{"formula": "amorphous SiO2 with 4.1 OH/nm²", "case": "band of the N-C stretch of CH2 bonded to C and N (mixed with the N-C stretch of CH3 bonded to N; C-C stretch of CH3 bonded to C; the 2nd highest in wavenumber of 3 such; one mode per cell) at the reacting site before the step O-H* + O-Hf(NEtMe)3* → (O)2Hf(NEtMe)2* + HNEtMe (earlier: Hf(NEtMe)4 binds at O-H and loses NEtMe as HNEtMe), 1.5 nm² cell", "xc": "GGA-PBEsol", "remark": "not checked against measurements; one small patch, and a learned potential made the glass; rough, from few k-points", "infrared intensity (per cell, summed over both in-plane directions) [km/mol]": 28}